DFT results

harmonic transition-state theory on RPBE//rev-vdW-DF2 predicts that C–B bond scission in BC* to give C* and B* on Ru(0001) has a log10 of the rate constant of the forward reaction in s⁻¹ at 200 °C of 3.3, a log10 of the rate constant of the forward reaction in s⁻¹ at 300 °C of 5.0, a log10 of the rate constant of the forward reaction in s⁻¹ at 400 °C of 6.2 and a log10 of the reverse rate constant in s⁻¹ at 300 °C, per site at unit coverages of 4.1.

harmonic transition-state theory on r²SCAN+rVV10//rev-vdW-DF2 predicts that the reaction SiH3OH* → SiH3* + OH* on Mo(110) (remark: the same calculation in rev-vdW-DF2 missed its lab check on barriers; it probably has a faster way to split) has a log10 of the rate constant of the forward reaction in s⁻¹ at 200 °C of 5.1, a log10 of the rate constant of the forward reaction in s⁻¹ at 300 °C of 6.4, a log10 of the rate constant of the forward reaction in s⁻¹ at 400 °C of 7.3, a log10 of the reverse rate constant in s⁻¹ at 300 °C, per site at unit coverages of 3.7 and a log10 of the probability of reaction per surface impingement from the gas at 300 °C of 0.0.